DFT results

B33 ZrNi (space group Cmcm), (010) surface, 19.7 Å film | GGA-PBEsol | average distance from each atom to its closest neighbor: 2.611 Å | distance between the top and bottom atomic planes of the slab: 17.42 Å | closest atom–atom distance: 2.562 Å
layered hexagonal AlN (space group P63/mmc), (0001) surface, 6.3 Å film | GGA-PBE | average distance from each atom to its closest neighbor: 1.916 Å | distance between the top and bottom atomic planes of the slab: 4.268 Å | closest atom–atom distance: 1.914 Å
rock-salt lead selenide(001) slab, 9.3 Å film | r²SCAN | average distance from each atom to its closest neighbor: 2.984 Å | distance between the top and bottom atomic planes of the slab: 6.027 Å | closest atom–atom distance: 2.955 Å
ordered InSe0.5S0.5(100) slab (space group Pmn21), 8.1 Å film | GGA-PBEsol | average distance from each atom to its closest neighbor: 2.596 Å | distance between the top and bottom atomic planes of the slab: 8.510 Å | closest atom–atom distance: 2.518 Å
ordered Hf0.5Ti0.5Si2(110) slab (space group F222), 4.3 Å film | GGA-PBE | average distance from each atom to its closest neighbor: 2.476 Å | distance between the top and bottom atomic planes of the slab: 3.097 Å | closest atom–atom distance: 2.407 Å
CaBGeP(100) slab (space group P4/nmm), 6.0 Å film | GGA-PBEsol | average distance from each atom to its closest neighbor: 2.212 Å | distance between the top and bottom atomic planes of the slab: 4.394 Å | closest atom–atom distance: 1.822 Å
hafnium silicate(010) slab (space group Cmmm), 6.6 Å film | GGA-PBE | average distance from each atom to its closest neighbor: 1.837 Å | distance between the top and bottom atomic planes of the slab: 5.904 Å | closest atom–atom distance: 1.736 Å
Hf2Ti2C3N(11-20) slab (space group R-3m), 7.9 Å film | GGA-PBEsol | average distance from each atom to its closest neighbor: 2.118 Å | distance between the top and bottom atomic planes of the slab: 6.474 Å | closest atom–atom distance: 1.994 Å
Ni3Sn-type Mg0.75Cd0.25(0001) slab, 10.1 Å film | GGA-PBE | average distance from each atom to its closest neighbor: 3.144 Å | distance between the top and bottom atomic planes of the slab: 7.880 Å | closest atom–atom distance: 3.137 Å
ordered Hf0.5Ti0.5Si(010) slab (space group Pmc21), 5.1 Å film | GGA-PBEsol | average distance from each atom to its closest neighbor: 2.499 Å | distance between the top and bottom atomic planes of the slab: 4.252 Å | closest atom–atom distance: 2.380 Å
L10 AuCu(110) slab (space group P4/mmm), 12.1 Å film | GGA-PBEsol | average distance from each atom to its closest neighbor: 2.644 Å | distance between the top and bottom atomic planes of the slab: 10.03 Å | closest atom–atom distance: 2.620 Å
PtNiGeSi(110) slab (space group P4mm), 9.4 Å film | GGA-PBEsol | average distance from each atom to its closest neighbor: 2.396 Å | distance between the top and bottom atomic planes of the slab: 7.281 Å | closest atom–atom distance: 2.330 Å
Hg2ZnSeTe2(100) slab (space group Imm2), 8.8 Å film | GGA-PBEsol | average distance from each atom to its closest neighbor: 2.605 Å | distance between the top and bottom atomic planes of the slab: 7.054 Å | closest atom–atom distance: 2.392 Å
Na2LiCo3O6(100) slab (space group C2/m), 6.3 Å film | GGA-PBE | average distance from each atom to its closest neighbor: 1.977 Å | distance between the top and bottom atomic planes of the slab: 4.589 Å | closest atom–atom distance: 1.861 Å
hcp Pb (space group P63/mmc), (0001) surface, 14.9 Å film | GGA-PBE | average distance from each atom to its closest neighbor: 3.473 Å | distance between the top and bottom atomic planes of the slab: 11.65 Å | closest atom–atom distance: 3.464 Å
K, (001) film, about 8 Å thick, with Cs for the outermost K | GGA-PBEsol | average distance from each atom to its closest neighbor: 4.950 Å | out-of-plane distance between the outermost atoms: 6.672 Å | separation between a replacement atom and the closest atom in the rest of the thin film: 4.950 Å
RhCu2 (space group I4/mmm), (001) surface, 10.9 Å film | GGA-PBE | average distance from each atom to its closest neighbor: 2.584 Å | distance between the top and bottom atomic planes of the slab: 9.032 Å | closest atom–atom distance: 2.547 Å
ordered YSc0.5Al0.5N2(11-20) slab (space group R3m), 4.9 Å film | GGA-PBEsol | average distance from each atom to its closest neighbor: 2.101 Å | distance between the top and bottom atomic planes of the slab: 3.412 Å | closest atom–atom distance: 1.869 Å
TaVO4(100) slab (space group Cmmm), 9.8 Å film | GGA-PBEsol | average distance from each atom to its closest neighbor: 1.915 Å | distance between the top and bottom atomic planes of the slab: 8.893 Å | closest atom–atom distance: 1.786 Å
ordered Hf0.5Ti0.5GeSi(110) slab (space group F222), 4.4 Å film | GGA-PBE | average distance from each atom to its closest neighbor: 2.481 Å | distance between the top and bottom atomic planes of the slab: 2.997 Å | closest atom–atom distance: 2.443 Å
ordered Ga0.25Al0.75As0.25Sb0.75(11-20) slab (space group R3m), 6.5 Å film | GGA-PBE | average distance from each atom to its closest neighbor: 2.606 Å | distance between the top and bottom atomic planes of the slab: 4.975 Å | closest atom–atom distance: 2.449 Å
TaWS4 (space group Pmma), 2D slab, 1 layer | PBE+D3(BJ) | average distance from each atom to its closest neighbor: 2.427 Å | out-of-plane distance between the outermost atoms: 3.145 Å | cell parameter a: 3.244 Å | lattice parameter b: 5.631 Å
BaAgNiP2(100) slab (space group I-4m2), 8.2 Å film | GGA-PBEsol | average distance from each atom to its closest neighbor: 2.448 Å | distance between the top and bottom atomic planes of the slab: 7.751 Å | closest atom–atom distance: 2.192 Å
Ta4WTiC6(010) slab (space group C2/m), 9.4 Å film | GGA-PBE | average distance from each atom to its closest neighbor: 2.144 Å | distance between the top and bottom atomic planes of the slab: 7.870 Å | closest atom–atom distance: 2.089 Å
Ta2NbRu3(110) slab (space group P4/mmm), 4.3 Å film | GGA-PBEsol | average distance from each atom to its closest neighbor: 2.575 Å | distance between the top and bottom atomic planes of the slab: 2.176 Å | closest atom–atom distance: 2.545 Å
L10-ordered MnGa(110) slab, 9.6 Å film | GGA-PBE | average distance from each atom to its closest neighbor: 2.630 Å | distance between the top and bottom atomic planes of the slab: 8.088 Å | closest atom–atom distance: 2.608 Å
B1 zinc oxide(001) slab, 6.4 Å film | GGA-PBEsol | average distance from each atom to its closest neighbor: 2.119 Å | distance between the top and bottom atomic planes of the slab: 4.297 Å | closest atom–atom distance: 2.102 Å
CdO (space group Fm-3m), (110) surface, 10.1 Å film | GGA-PBE | average distance from each atom to its closest neighbor: 2.298 Å | distance between the top and bottom atomic planes of the slab: 8.234 Å | closest atom–atom distance: 2.266 Å
Co2AlSi2(0001) slab (space group P-3m1), 9.3 Å film | GGA-PBE | average distance from each atom to its closest neighbor: 2.318 Å | distance between the top and bottom atomic planes of the slab: 7.687 Å | closest atom–atom distance: 2.270 Å
orthorhombic cesium lead bromide(010) slab (space group Pnma), 9.1 Å film | GGA-PBEsol | average distance from each atom to its closest neighbor: 2.959 Å | distance between the top and bottom atomic planes of the slab: 7.074 Å | closest atom–atom distance: 2.765 Å
cubic sodium bismuthide(110) slab, 8.1 Å film | GGA-PBEsol | average distance from each atom to its closest neighbor: 3.164 Å | distance between the top and bottom atomic planes of the slab: 5.786 Å | closest atom–atom distance: 3.109 Å
4Hc-tantalum diselenide (space group P63mc), 2D slab, 2 layers | PBE+D3(BJ) | average distance from each atom to its closest neighbor: 2.596 Å | out-of-plane distance between the outermost atoms: 9.570 Å | mean interlayer spacing ⟨d⟩: 6.197 Å